First-principles data

Ti3Mo2Au3C4 (P-3m1), rich: C; r2SCAN; surface energy of the lowest termination of the easiest face at the C-rich limit 0.97 J/m²; work function of the lowest termination of the easiest face at the C-rich limit 4.94 eV
TaMoCN (Pmm2), rich: C; r2SCAN; surface energy of the lowest termination of the easiest face at the C-rich limit 3.15 J/m²; work function of the lowest termination of the easiest face at the C-rich limit 4.36 eV
Ta4W4PtC4N3 (#187), rich: C; PBEsol; surface energy of the lowest termination of the easiest face at the C-rich limit 2.48 J/m²; work function of the lowest termination of the easiest face at the C-rich limit 4.89 eV
Ta2CN (P4/mmm); r2SCAN; surface energy of the lowest termination of the easiest face at the C-rich limit 1.45 J/m²; work function of the lowest termination of the easiest face at the C-rich limit 3.00 eV
ZrNbCAs (#187), rich: C; r2SCAN; surface energy of the lowest termination of the easiest face at the C-rich limit 1.78 J/m²; work function of the lowest termination of the easiest face at the C-rich limit 5.76 eV
Ta8C6N3 (#162), rich: C; r2SCAN; surface energy of the lowest termination of the easiest face at the C-rich limit 0.92 J/m²; work function of the lowest termination of the easiest face where C is richest 5.57 eV
Ti3C2As (#194), rich: C; r2SCAN; surface energy of the lowest termination of the easiest face at the C-rich limit 0.88 J/m²; work function of the lowest termination of the easiest face at the C-rich limit 5.60 eV
HfTa2B2C2 (#187), rich: C; r2SCAN; surface energy of the lowest termination of the easiest face at the C-rich limit 3.01 J/m²; work function of the lowest termination of the easiest face at the C-rich limit 6.32 eV
TiW2C3 (#194), rich: C; PBEsol; surface energy of the lowest termination of the easiest face at the C-rich limit 3.37 J/m²; work function of the lowest termination of the easiest face at the C-rich limit 4.38 eV
Ta5C3N3 (#162), rich: C; r2SCAN; surface energy of the lowest termination of the easiest face at the C-rich limit 1.46 J/m²; work function of the lowest termination of the easiest face where C is richest 3.46 eV
Ta4C3 (P63/mmc), rich: C; r2SCAN; surface energy of the lowest termination of the easiest face at the C-rich limit 2.76 J/m²; work function of the lowest termination of the easiest face at the C-rich limit 4.85 eV
Nb3AlC2 (#194); r2SCAN; surface energy of the lowest termination of the easiest face at the C-rich limit 2.15 J/m²; work function of the lowest termination of the easiest face at the C-rich limit 3.95 eV